Simulation summary

When the reaction N-SiH2(NHtBu)* + NH2 → N-SiH2(NH2)* + NHtBu (ligand's substitution by a radical; following N-H* + SiH2(NHtBu)2 → N-SiH2(NHtBu)* + tBuNH2; the grafted Si is bonded to one NH of the surface) on β-Si3N4(0001) terminated with 6.0 NH2 and 6.0 NH groups per nm² (1.50 nm² cell) is calculated with transition-state theory on HSE06-D3(BJ)//r2SCAN+rVV10 with a ωB97M-V cluster correction (remark: not checked against measurements; a barrierless path may exist), the log10 of the reaction rate per free site in s⁻¹ from the gas at 1 Torr and 100 °C is 1.9, the log10 of the reaction rate per free site in s⁻¹ from the gas at 1 Torr and 200 °C is 1.9, the log10 of the reaction rate per free site in s⁻¹ from the gas at 1 Torr and 300 °C is 2.0, the log10 of the reaction rate per free site in s⁻¹ from the gas at 1 Torr and 400 °C is 2.1, the lg(k/s⁻¹), path start → TS, at 100 °C is 9.8 and the lg(k/s⁻¹), path start → TS, at 200 °C is 10.3.
We ran transition-state theory on HSE06-D3(BJ)//r2SCAN+rVV10 with a ωB97M-V cluster correction on the etch step (*O)3SiF + H2O(g) → (*O)2SiF(OH) + *OH (H2O breaking the Si-O back bond; biaxially strained by -4%) on α-cristobalite SiO2(101) surface with 4.9 single silanols/nm² (1.50 nm² cell) (remark: r2SCAN+rVV10 missed its lab check on barriers) and found that its log10 of the reaction rate per free site in s⁻¹ from the gas phase at 1 Torr and 25 °C is -19.4, its log10 of the reaction rate per free site in s⁻¹ from the gas phase at 1 Torr and 250 °C is -10.3, its log10 of the reaction rate per free site in s⁻¹ from the gas phase at 1 Torr and 600 °C is -5.3, its decadic logarithm of the barrier-crossing rate constant in s⁻¹ from the adsorbed state at 25 °C is -19.2, its decadic logarithm of the barrier-crossing rate constant in s⁻¹ from the adsorbed state at 250 °C is -5.9 and its decadic logarithm of the barrier-crossing rate constant in s⁻¹ from the adsorbed state at 600 °C is 1.2.
We ran transition-state theory on HSE06-D3(BJ)//r2SCAN+rVV10 with a CCSD(T) cluster correction on the reaction P(SiH3)3(g) + Cl* → P(SiH3)2* + SiH3Cl(g) (exchange with a surface group; the two bonds swap partners) at a surface Si atom on Cl:Si(001)-2×1 (2.36 nm² cell) (remark: not checked against measurements) and found that its log10 of the reaction rate per free site (s⁻¹) from the gas phase at 1 Torr and 400 °C is -9.3, its log10 of the reaction rate per free site (s⁻¹) from the gas phase at 1 Torr and 600 °C is -7.4, its log10 of the reaction rate per free site (s⁻¹) from the gas phase at 1 Torr and 800 °C is -6.2, its log10 of the reaction rate per free site (s⁻¹) from the gas phase at 1 Torr and 1000 °C is -5.3, its decadic logarithm of the unimolecular rate constant (s⁻¹) for reaction of the adsorbed complex at 400 °C is -1.0 and its decadic logarithm of the unimolecular rate constant (s⁻¹) for reaction of the adsorbed complex at 600 °C is 1.4.
When the etch step (*Ge)GeCl3 + Br(g) → *Ge• + GeBrCl3(g) (Br• breaking the last Ge-Ge back bond; once the site has reacted with 2 Cl2) on Ge(100) 2×1 with both atoms of every dimer bearing one Cl (1.28 nm² cell) is calculated with transition-state theory on r2SCAN+rVV10 (remark: this method missed its lab check on barriers; includes the strain of a crowded layer; semilocal DFT tends to lower or remove radicals' barriers; without the halogen atom's spin-orbit coupling), the log10 of the reaction rate per free site (s⁻¹) from the gas at 1 Torr and 25 °C is 1.4, the log10 of the reaction rate per free site (s⁻¹) from the gas at 1 Torr and 250 °C is 2.6 and the log10 of the reaction rate per free site (s⁻¹) from the gas at 1 Torr and 600 °C is 3.2.